Computed values

Calculations on LaNiO2 (space group P4/mmm) (+2.4% uniaxial strain along [001], other dimensions held) with PBEsol+SOC yield a DOS within ~0.2 eV of EF of 0.323 states/eV per atom, a largest on-site spin moment of 0.110 μ_B and a largest absolute orbital contribution to an atom's magnetic moment of 0.021 μ_B.
Calculations on WZrSTe3 (space group P3m1) with DFT-LDA (remark: doubtful) yield a DOS within ~0.2 eV of EF of 0.375 states/eV per atom.